{"formula": "Bi4PbS7", "sg": "No. 8", "xc": "r2SCAN+rVV10 shifted to the HSE06 gap", "calculated onset energy in excess of the band gap E_g [eV]": 0.35, "photon energy at which the direct absorption coefficient reaches 10 μm⁻¹ [eV]": 2.28, "absorption coefficient at 589 nm from direct transitions [per μm]": 2.7, "ideal solar conversion efficiency of a 0.5 micron thick PV cell without phonon-assisted absorption [%]": 23.9}